formula & space group & system & theory & remark & result \\
\hline
BaIn$_2$Sb & P4mm & neutral In$_{Ba}$ defect, 32-atom supercell, referenced to the pure elements & SevenNet-0 (machine-learned potential) & doubtful: it relaxed to a cell whose proportions differ from the given one's by over 8% & formation energy 2.15 eV \\
Al$_3$NbNi$_2$ & P4/mmm & (1 1 0)-oriented surface, 4.0 Å thick layer & r²SCAN & - & E$_{vac}$ − E$_F$ 4.44 eV \\
La2Pt4PdGa3 & C222 & Ge substituting for Ga (8-fold site), 1 in 9 & HSE & doubtful: it includes the strain energy of another functional's geometry & substitutional energy -0.09 eV \\
Ag$_2$RhZn$_3$ & P4/mmm & - & HSE03 & - & mean atomic volume 15.2 Å^3/atom \\
Ca$_2$LaO$_6$Ru & Pc & Na$_{Ca}$ defect (6-fold site), 1 out of 8 & r²SCAN & not the ground state & lattice parameter a 5.581 Å; b lattice parameter 5.849 Å; cell length c 9.781 Å; mean dopant-site bond length (CN = 6) 2.302 Å; ΔV/V (per-atom volumes) -0.778 % \\
O$_7$Sb$_2$Si$_2$ & C2/m & - & HSE & - & mean atomic volume 13.6 Å^3/atom \\
Ta$_2$TiW$_4$ & C2/m & (0 0 1)-oriented surface, 14.2 Å thick layer & PET-MAD-S 1.6 (machine-learned potential) & - & surface energy 3.75 J/m2 \\
AlCuPt$_2$ & P4/mmm & Au$_{Cu}$ defect, 1 out of 8 & LDA (VWN) & - & N(E) within ~0.4 eV of E$_F$ 0.212 states/eV per atom \\
Ni5InP & P4/mmm & neutral In vacancy, 28-atom cell & r²SCAN & - & N(E) within ~0.4 eV of E$_F$ 0.877 states/eV per atom \\
GaAl4PSb4 & Imm2 & (100) surface, 6.4 Å film & HSE & - & calculated band gap 0.68 eV \\
Co$_2$La$_2$Si & R$\bar{3}$m & neutral V$_{La}$ defect, cell size N$_{atoms}$ = 35 & r²SCAN+SOC & - & N(E) within ~0.4 eV of E$_F$ 0.984 states/eV per atom \\
Ag$_2$AlY$_4$Zn & R$\bar{3}$m & - & PET-OMat-S (machine-learned potential) & without LO-TO splitting & highest phonon wavenumber at q = 0 (without LO–TO splitting) 222 1/cm \\
CaGeO$_3$ & C2/c & (0 0 1)-oriented surface, 10.7 Å thick layer & revTPSS & - & CBM depth below vacuum 2.54 eV \\
SSe$_4$TeZn$_6$ & C222 & - & Stillinger-Weber (force field) & - & S-wave velocity of the polycrystalline material 2.456 km s⁻¹; Debye temperature from elastic wave velocities 286.3 K \\
ordered Rb$_{1.5}$K$_{0.5}$AgSb & Pm & Ba$_{K}$, 1/4 substitution & r²SCAN & doubtful & substitutional energy 0.03 eV \\
NpSb & Fm$\bar{3}$m & (0 0 1)-oriented surface, 9.2 Å thick layer & PBEsol+D3(BJ)-ATM & doubtful: it includes the strain energy of another functional's geometry & surface energy 1.32 J/m2 \\
CoIr$_5$ & P$\bar{6}$2m & (10$\bar{1}$0)-oriented surface, 16.1 Å thick layer & PBEsol+DMFT & not the ground state & maximum dynamically screened moment of a d shell in the paramagnetic state 0.593 Bohr magnetons; largest instantaneous d-shell moment m$_{inst}$ 1.590 Bohr magnetons; ratio of the quasiparticle effective mass to the band mass 1.225 \\
IrNiScTi & F$\bar{4}$3m & (1 1 0)-oriented surface, 10.9 Å thick layer & rev-vdW-DF2 & - & E$_{vac}$ − E$_F$ 4.06 eV \\
SSe$_7$Ta$_4$ & Cm & - & rev-vdW-DF2 & - & N(E) within ~0.4 eV of E$_F$ 0.512 states/eV per atom \\
HfMgSc$_2$ & R$\bar{3}$m & (10$\bar{1}$0)-oriented surface, 3.7 Å thick layer & DFT-LDA & doubtful: a label or description may not fit the structure that was computed & N(E) within ~0.2 eV of E$_F$ 1.747 states/eV per atom \\
O$_8$SiSn$_6$ & F$\bar{4}$3m & Se$_{Sn}$ defect, with 16.7% selenium & HSE & doubtful: the cell's symmetry or starting geometry may have kept it from a lower structure & mean dopant-site bond length (CN = 2) 1.790 Å; ΔV/V (per-atom volumes) -1.904 % \\
Y3IrNi2Al3 & P-62m & - & HSE & doubtful: it includes the strain energy of another functional's geometry & formation energy -0.75 eV per atom \\
Co$_3$Cr & P4/mmm & neutral V$_{Co}$ defect (next to 8 Co and 4 Cr), cell size N$_{atoms}$ = 32 & r²SCAN & - & N(E) within ~0.4 eV of E$_F$ 0.921 states/eV per atom; spin polarization near E$_F$ -25.52 %; total magnetization of the cell 40.28 Bohr magnetons; highest spin magnetic moment among all atomic sites 1.954 Bohr magnetons \\
CuTa$_5$W$_4$ & P4/mmm & - & PET-MAD-S 1.6 (machine-learned potential) & - & formation energy -0.03 eV per atom \\